Computed values

formula & symmetry & case & functional & result \\
\hline
tetragonal GaNb₂ & I4/mmm, no. 139 & - & r²SCAN & electronic DOS in a window of about ±0.4 eV centered on the Fermi energy 0.837 states/eV per atom \\
monoclinic MnLiF₄(110) surface & P2₁/c, no. 14 & thickness t = 8.5 Å & GGA-PBEsol & maximum spin magnetic moment on a single atom 3.351 μB \\